Task: estimate the r2SCAN+U result for LiScVF6 in P4_2nm.
Answer: V/N 11.9 Å^3/atom

Task: estimate the r2SCAN+U result for NaLiCuF4 in Imma.
Answer: V/N 11.2 Å^3/atom

Task: estimate the r2SCAN result for SrRu2Ge3 in Cmcm.
Answer: V/N 18.5 Å^3/atom

Q: What does r2SCAN give for SrMgAu4Zn2 in R-3m?
A: The V/N is 19.9 Å^3/atom.